NbTaCN [Cm] by PBE => density of states within about 0.2 eV of the Fermi level 0.528 states/eV per atom, mean Fermi velocity 3.330 10⁵ m/s
CuZnSi2O6 [Cm] by PBEsol (remark: doubtful: the cell and its end members may not have kept one structure) => energy of mixing from ZnSiO3 and CuSiO3 in the Cm structure 13.81 meV/atom
epsilon-Sn2Au, In replacing Sn (In_Sn) (site 1 of 2), 1-in-16 replacement by PBE => substitution energy 0.04 eV
ZrTe2 [P-3m1], sheet, 2 layers by LDA (VWN) => density of states within about 0.2 eV of the Fermi level 0.330 states/eV per atom
Nb3CoNi7 [Cm] by LDA (remark: doubtful: it includes the strain energy of another functional's geometry) => formation energy -0.27 eV per atom
Ni4ZrSrP4 [C2/m], neutral O at an interstitial site (O_i), supercell size: 30 atoms by PBE+U => density of states within about 0.4 eV of the Fermi level 0.300 states/eV per atom
ZrHf3O8 [Pmm2], neutral missing O atom (v_O) (site 6 of 6), supercell size: 24 atoms by PBE => calculated widest gap near the Fermi level 2.464 eV, calculated gap between filled and empty levels 1.241 eV
Zn2CdMgO4 [Amm2], (010) face, d_slab = 7.9 Å by r2SCAN => ionization potential 5.65 eV
NbC [P6_3/mmc], (10-10) face, d_slab = 16.2 Å by r2SCAN => density of states within about 0.2 eV of the Fermi level 0.433 states/eV per atom
3R-CaSi2 [R-3m], (10-11) surface, 16.1 Å film by LDA => density of states within about 0.2 eV of the Fermi level 0.370 states/eV per atom
NbTi4Zr3N8 [Pm] by MACE-MPA-0 (machine-learned potential) => bulk modulus 251 GPa
CeSrO3 [P3m1], neutral Cu at an interstitial site (Cu_i), biaxially strained by -1.5% in the (0001) plane (ordered-cell indices), supercell of 45 atoms by PBE => net spin moment of the cell 1 μB, largest spin moment on one atom 0.152 μB
Ge7C [C2/m], neutral missing C atom (v_C), 32-atom host supercell, C-rich regime by r2SCAN+rVV10 (remark: doubtful: it includes the strain energy of another functional's geometry) => formation energy -0.56 eV
MgBi, (11-20) film, about 9 Å thick, with Pb for the outermost Mg by PBEsol (remark: doubtful) => work function 3.65 eV
GaAl [Aem2] by PBEsol (remark: doubtful: it includes the strain energy of another functional's geometry) => formation energy 0.08 eV per atom
Zr2HfCN2 [P-3m1], (10-10) face, d_slab = 5.6 Å by r2SCAN => work function 3.55 eV
TaSe2 [P6_3/mmc], two-dimensional (2D) nanosheet, 1L by LDA => density of states within about 0.2 eV of the Fermi level 0.818 states/eV per atom
Sn2Ge5Si [R3m], neutral missing Ge atom (v_Ge) (site 1 of 5), 32-atom supercell, referenced to the pure elements by LDA => formation energy 0.15 eV
Ga4Se3S [P3m1], I replacing Se (I_Se) (site 2 of 3), 1-in-12 replacement by PBE+D3(BJ) => lattice constant a 3.767 Å, lattice constant c 15.90 Å, mean distance from the doped site to its 3 nearest neighbours 2.784 Å, change in volume per atom 1.615 %
InSbSe3, neutral Sb antisite on the Se site (Sb_Se) (next to 3 In and 3 Sb) in a sheet, supercell size: 35 atoms by r2SCAN => height between the outermost atoms 6.926 Å, mean outward shift of the defect site's first shell of neighbours 0.072 Å, largest shift of a host atom 0.334 Å
polar orthorhombic ZrO2 by PBE (remark: doubtful) => formation energy -3.44 eV per atom [expt.: ZrO2 (phase not stated): formation enthalpy -1100 kJ/mol (298 K)]
ReWS2Se2 [Pm] by PBE (remark: doubtful: it includes the strain energy of another functional's geometry) => formation energy -0.42 eV per atom
Sb2Te3 [Immm], (100) face, d_slab = 4.3 Å by PBEsol (remark: doubtful) => density of states within about 0.2 eV of the Fermi level 0.485 states/eV per atom
Ni3PdRu4Si4 [Pm], neutral missing Si atom (v_Si) (next to 6 Ni, 1 Pd and 2 Ru), supercell size: 24 atoms by r2SCAN => mean outward shift of the defect site's first shell of neighbours -0.021 Å, largest shift of a host atom 0.181 Å